Simulation summary

CHCCHCHCHC* on Pt(111) by rev-vdW-DF2 => closest C(ads)–Pt(surf) contact 2.02 angstrom, longest C-C bond length in the adsorbate 1.41 angstrom